Calculated properties

According to r²SCANh, zinc-blende SiGe (space group F-43m) (at 1.5 GPa) has a computed smallest valence-to-conduction band gap at the same k-point of 2.858 eV.
At the DFT (r2SCAN) level, Zr4CoCu (space group Cmmm) shows a density of 7.234 g/cc, a mean nearest-neighbour distance of 2.796 Å, a unit-cell edge length a of 4.581 Å, a cell length b of 10.70 Å, a lattice parameter c of 4.563 Å and an average distance from the Co site to its 8 nearest neighbors of 2.800 Å.
According to DFT (r2SCAN), NiRhF<sub>6</sub> (space group R-3) has a lowest q = 0 optical phonon frequency ν<sub>opt</sub> (minus sign if imaginary) of 149.3 cm⁻¹.
At the DFT (LDA) level, ZrPd (space group Cmcm) shows a mean atomic volume of 18.0 Å3/atom.
According to DFT-PBEsol, InZnGa<sub>6</sub> (space group P4/mmm) (remark: doubtful: the cell is unstable against strain in DFT) has an elastic tensor component C<sub>11</sub> of 51.99 GPa, an elastic tensor component C<sub>12</sub> of 72.68 GPa, an elastic tensor component C<sub>13</sub> of 56.64 GPa, an elastic tensor component C<sub>33</sub> of 57.68 GPa and an elastic tensor component C<sub>44</sub> of 5.23 GPa.
At the BEEF-vdW level, AlNb2B6 (space group P6/mmm) shows a mean atomic volume of 9.0 Å3/atom.
At the DFT (r2SCAN) level, YAuSSe (space group Cmm2) shows a formation energy per atom of -1.38 eV/atom.
According to r²SCAN+rVV10, PdAu<sub>3</sub>N (space group Pm-3m) has a mean atomic volume of 15.5 Å3/atom.
According to MACE-MPA-0 (machine-learned potential), Fe<sub>6</sub>AlGe (space group P4/mmm) has a formation energy per atom of -0.13 eV/atom.
At the DFT-PBEsol level, BaBi2O4 (space group C2/m) shows a lowest q = 0 optical phonon frequency ν<sub>opt</sub> (minus sign if imaginary) of 59.25 cm⁻¹, an average electronic part of the relative permittivity of 4.889 and a static refractive index n(0) averaged over directions of 2.211.
According to DFT-PBEsol, CsRhS<sub>2</sub> (space group Immm) has a max. Γ phonon freq. (computed cell) of 409.9 cm⁻¹.
At the DFT (r2SCAN) level, ZnPdAu6 (space group I4/mmm) shows a lowest q = 0 optical phonon frequency ν<sub>opt</sub> (minus sign if imaginary) of 49.82 cm⁻¹.